r2SCAN on HSE06 geometries run on corundum (Al2O3), hydrogen interstitial defect adjacent to a calcium-on-aluminum substitution (H_i–Ca_Al), charge +2, spin 1, about C1 symmetry, nucleus: Ca with 6 O at 2.08 to 2.42 Å, part of the defect, 4.11 Å from the atom with the most spin (remark: the isotropic part lacks core polarization) finished: ⁴³Ca Fermi-contact hyperfine constant = -13.1 MHz, anisotropic ⁴³Ca hyperfine constant b (A∥ = a + 2b) = -1.60 MHz